Task: estimate the HSE06 result for Cs2MgTe2 in P42/mcm.
Answer: calculated direct gap Eg^dir 2.99 eV

Q: What does HSEsol give for Th3Ni3Bi4 in I-43d?
A: The calculated direct gap Eg^dir is 1.22 eV, the calculated band gap in the presence of spin-orbit coupling is 0.79 eV and the crystallographic density Dx is 12.57 g/cm^3.

Q: What does HSE06 give for K2HgTe2 in I-42d?
A: The calculated direct gap Eg^dir is 1.54 eV and the calculated band gap in the presence of spin-orbit coupling is 1.26 eV.

Task: estimate the r²SCAN+rVV10 result for Cu4OI2 in P-42m.
Answer: calculated direct gap Eg^dir 0.55 eV